| crystal | system | method | remark | Cl 2p3/2 core-level shift (CLS) from Cl bound to W in gas-phase WOCl4 after conversion to the vacuum scale by adding the adsorbate-free surface's work function [eV] |
|---|---|---|---|---|
| bare RuAl(110) | Cl atom (bonded to W) of intact adsorbed WOCl4, coverage 1.00 per nm² | PBEsol ΔSCF on r²SCAN+rVV10 geometries | not checked against measurements; at best metastable, as a reacted form is lower; a charge-transfer final state, so the main line may lie higher | -3.20 |